{"formula": "the transition state of the gas-phase reaction HfCpCl3 + SiH3OSiOSiH3 → Hf(SiCl(OSiH3)2)CpCl2", "case": "singlet path, step 1 of 2; second reactant: a molecular model of a twofold Si, which is a silylene; surface modeled: silica", "xc": "ωB97X-D3(BJ)", "remark": "another of the model's groups binds in the highest saddle, which may lie too low", "magnitude of the imaginary vibrational frequency [cm-1]": 72, "bond length d_Hf–O of the additional bond between the two reacting species [Å]": 2.26, "order of the additional hafnium-oxygen bond between the two reacting species from Mayer analysis": 0.36, "Σq_Hirshfeld (atoms of reactant 1) [e]": 0.06}
{"formula": "clean GaN(11-20) surface", "case": "reaction AlCH3(g) → AlCH3* (adsorption of a growth species), in-plane supercell area of 1.14 nm²", "xc": "HSE06-D3(BJ)//r²SCAN+rVV10", "remark": "not checked against measurements", "adsorption energy (negative if bound) [eV]": -3.08}
{"formula": "elementary step SiH3Cl* → SiH2Cl* + H* on the Ni-terminated (100) surface of δ-Ni2Si (axes b < a < c)", "xc": "harmonic transition-state theory on rev-vdW-DF2", "remark": "this method missed its lab check on barriers; it probably has a faster way to split", "log10(k_f/s⁻¹) at 200 °C": 12.9, "log10(k_f/s⁻¹) at 300 °C": 13.0, "log10(k_f/s⁻¹) at 400 °C": 13.0, "300 °C reverse rate constant per site at unit coverages, log10(k/s⁻¹)": 9.3, "log10 γ at 300 °C, γ = reaction probability per gas-surface collision": 0.0}
{"formula": "low-density amorphous structure of InGaZnO4 at 4.75 grams per cubic centimetre", "case": "In atom (neighbours O at 1.99, 2.02, 2.15 and 2.24 Å; nearest metal Ga at 2.90 Å; 2.22 Å from the defect) at an O vacancy (charge +2; the missing O was bonded to 2 In and 1 Ga; nearest metals In at 2.2 Å, Ga at 2.3 Å, Zn at 2.8 Å and In at 3.3 Å)", "xc": "HSE06 ΔSCF on r²SCAN geometries", "remark": "not checked against measurements; a learned potential made the glass; includes a lasting rearrangement of the glass; without the cell's charged background, about 0.2 eV higher per unit of positive charge", "In 3d core-level shift (CLS) from the mean In binding energy in the pristine film [eV]": 0.80}
{"formula": "gas-phase ion-pair formation e⁻ + LaCl3(NCMe) → LaCl3⁻ + MeCN⁺ + e⁻", "case": "NCMe: acetonitrile", "xc": "r²SCAN-D4//ωB97X-D3(BJ)", "remark": "not checked against measurements", "thermodynamic threshold (T = 0 K) [eV]": 11.31}
{"formula": "2H-tungsten disulfide", "sg": "P63/mmc, hexagonal", "case": "K interstitial (K_i), using elemental reference phases for the atomic chemical potentials", "xc": "r²SCAN+rVV10 with HSE06 band edges", "remark": "a lower state may be missing; not converged with the cell's size; not checked against measurements", "ΔH_f (E_F = E_VBM + E_g/2) [eV]": 1.17, "energetically most favorable charge state, Fermi level halfway between VBM and CBM [e]": 1}
{"formula": "surface Sc vacancy on Sc/Si-terminated ScSi(001) (CrB structure)", "case": "bulk-terminated surface", "xc": "DFT-PBEsol", "remark": "the same calculation in r2SCAN missed its lab check on pure metals' adatoms; a lower path may exist", "migration energy along [100] [eV]": 1.53, "diffusion activation energy parallel to [100], including the defect formation energy, for the stoichiometric crystal at 300 °C [eV]": 2.72, "E_m (⊥ [100]) [eV]": 2.81, "sum of formation and migration energies for diffusion across [100], stoichiometric composition at 300 °C [eV]": 3.99}
{"formula": "LiNbO3-type lithium tantalate", "case": "W replacing Li (W_Li)", "xc": "DD-RSH-CAM", "shortest W–O bond length, q = +5 [Å]": 1.82, "tungsten displacement from the lattice site in the +5 charge state [Å]": 0.16, "shortest W–O bond length, q = +4 [Å]": 1.83, "tungsten displacement from the lattice site in the +4 charge state [Å]": 0.19, "shortest W–O bond length, q = +3 [Å]": 1.96, "tungsten displacement from the lattice site in the +3 charge state [Å]": 0.21}